Simulation summary

According to DFT (r2SCAN), Li7Nb8O24 [#1] has an electron mass (at 6° from [1−10]) of 14 m_e and an electron mass (at 29° from a) of 21 m_e. At the r2SCAN+rVV10 level, Cs2BrF [#129] shows an electron mass (in the ab plane) of 0.41 m_e and an electron mass (along c) of 0.58 m_e.